With r2SCAN+rVV10, we obtain for tetragonal P42/nmc HfO2 with Be substituting 3.12% of the cation sites and charge-compensating vacancies on 1.56% of the O sites (lattice-matched to the polar phase's (001) plane under 0% biaxial strain, own minimum-energy orientation, cation disorder from a single Hf31BeO63 SQS) (remark: the tetragonal cell is distorted, and is tetragonal only on average) a CN_eff(Be) of 3.8, an average length of bonds to Be of 1.659 Å, a CN_eff(Hf) of 6.4, an average length of bonds to Hf of 2.125 Å, a CN_eff(O) of 3.2 and an average length of bonds to O of 2.101 Å.

With r2SCAN+rVV10, we obtain for polar Pca2₁ HfO2 containing Be on 9.38% of cation sites together with compensating O-site vacancies on 4.69% of O sites (zero stress, one Hf29Be3O61 special quasirandom structure (SQS)) (remark: the polar phase is strongly distorted; a more distorted form of the stress-free polar phase is lower) a CN_eff(Be) of 3.6, an average length of bonds to Be of 1.643 Å, a CN_eff(Hf) of 6.4, an average length of bonds to Hf of 2.116 Å, a CN_eff(O) of 3.0 and an average length of bonds to O of 2.049 Å.